Calculated properties

r2SCAN meta-GGA run on InRh2Sc(11-20) in P6_3/mmc finished: work function Φ = 4.34 eV
r2SCAN meta-GGA run on Ag2NdGe2(103) in I4/mmm finished: work function Φ = 4.04 eV
r2SCAN meta-GGA run on C49 ZrSi2(151) finished: work function Φ = 4.17 eV; vs lab value: ZrSi2 (Cmcm): work function = 3.9 eV
r2SCAN meta-GGA run on Zr5C4O(0001) in R-3m finished: work function Φ = 4.02 eV
r2SCAN meta-GGA run on Pd3B2 in R-3c, (10-14) surface finished: work function Φ = 4.60 eV
r2SCAN meta-GGA run on IrLi2As(210) in F-43m finished: work function Φ = 3.07 eV
r2SCAN meta-GGA run on Co2Fe6Mn(13-2) in C2/m finished: work function Φ = 4.13 eV
r2SCAN+rVV10 run on HfTa2N in Immm, (101) surface finished: work function Φ = 3.64 eV
r2SCAN meta-GGA run on TiNb2Cu in P4/nmm, (111) surface finished: work function Φ = 4.27 eV
r2SCAN meta-GGA run on SrCu2Si in R-3m, (11-26) surface finished: work function Φ = 3.23 eV
r2SCAN meta-GGA run on CaScO2 in Fd-3m, (110) surface finished: work function Φ = 2.86 eV
r2SCAN meta-GGA run on ScZr4Os5 in P4/m, (210) surface finished: work function Φ = 4.07 eV
r2SCAN meta-GGA run on RbAg3Au2 in P6/mmm, (11-20) surface finished: work function Φ = 3.46 eV
r2SCAN meta-GGA run on AgIrDy2(211) in Fm-3m finished: work function Φ = 3.25 eV
r2SCAN meta-GGA run on Ga2NbTi8SbH3(001) in P4/mmm finished: work function Φ = 4.00 eV
r2SCAN meta-GGA run on TaNbN3 in R-3, (0001) surface finished: work function Φ = 3.31 eV
r2SCAN meta-GGA run on ZrSc3N4(201) in Cmmm finished: work function Φ = 2.26 eV
r2SCAN meta-GGA run on GaZn3Mo2(10-10) in P6_3/mmc finished: work function Φ = 4.65 eV
r2SCAN meta-GGA run on AlZnRu2Sc4(211) in P4/mmm finished: work function Φ = 3.41 eV
r2SCAN+rVV10 run on Rb4O in I4/mmm, (001) surface finished: work function Φ = 2.18 eV
r2SCAN meta-GGA run on Ti5C4O(001) in I4/m finished: work function Φ = 3.57 eV
r2SCAN+rVV10 run on PtBiSe(100) in P2_13 finished: work function Φ = 4.54 eV
DFT (PBEsol) run on TcMo2Ge(210) in P4_2/mmc finished: work function Φ = 4.46 eV
r2SCAN+rVV10 run on Sc2GaAl in Fm-3m, (311) surface finished: work function Φ = 3.39 eV
DFT (PBEsol) run on CrB(131) in Cmcm, spin-unpolarized finished: work function Φ = 4.50 eV; vs lab value: CrB (Cmcm): work function = 3.03 eV (298 K)
r2SCAN meta-GGA run on Zr3N2(11-20) in R-3c finished: work function Φ = 3.32 eV
r2SCAN meta-GGA run on Y5Ge6 in Cmmm, (111) surface finished: work function Φ = 3.76 eV
r2SCAN meta-GGA run on monoclinic MoO2(10-2) in P2_1/c finished: work function Φ = 4.83 eV; vs lab value: MoO2 (P21/c): work function = 5.9 eV (photoemission spectroscopy)
DFT-LDA run on Zn3Pd7(105) in P4/mmm finished: work function Φ = 5.29 eV
r2SCAN meta-GGA run on Be2Cu(110) in I4/mmm finished: work function Φ = 5.23 eV
r2SCAN meta-GGA run on NiCu4Al5 in C2/m, (30-1) surface, no spin finished: work function Φ = 4.61 eV
r2SCAN meta-GGA run on ReTi2Zr6(10-10) in R-3 finished: work function Φ = 4.02 eV